DFT results

Task: estimate the transition-state theory on r2SCAN+rVV10 result for the reaction [C4H12NSi]* + Mo(MeCp)(CO)2(NO) → [C4H12NSi]Mo(MeCp)(CO)(NO)* + CO (Mo(MeCp)(CO)2(NO) = dicarbonyl(methylcyclopentadienyl)(nitrosyl)molybdenum) at a full inhibitor layer of bis(dimethylamino)dimethylsilane (bound by SiMe2(NMe2)2 + H* → SiC4H12N* + C2H7N; 2.1 per nm²) on a-SiO₂ (4.1 OH/nm²) (A = 1.45 nm², P = 10 Pa) (remark: not checked against measurements; an unconfirmed saddle; one patch of a glass that a learned potential made; the slab has a lower form; with estimated vibrations).
Answer: log10(A / s⁻¹) for the reaction from the adsorbed state at 250 °C 12.8 and log10[k(250 °C)/s⁻¹] for the adsorbed precursor state reacting -5.0